Computed values

When a sheet of Hf3S5Se (+0.75% biaxial strain in its plane) is calculated with PBEsol, the nearest-neighbor distance averaged over all atoms is 2.544 Å, the thickness d from the bottommost to the topmost atom is 3.034 Å, the shortest Se nearest-neighbour distance is 2.667 Å and the d_max from Se to its first coordination shell is 2.667 Å.

We ran HSE06 on CuAu-ordered Ga2PAs in P-4m2 and found that its calculated lowest direct bandgap is 1.497 eV. Measurements on GaP0.5As0.5 (alloy, F-43m) find a smallest direct gap of 2.04 eV (polycrystal, 1e+17 carriers per cm³, 300 K, electroreflectance).

When Cs4HgNi3F12 in #65 is calculated with r2SCAN, the net spin moment is 0.10 μ_B/atom.

When TiC3O8 in C2 is calculated with HSE06, the calculated band gap Eg is 4.32 eV.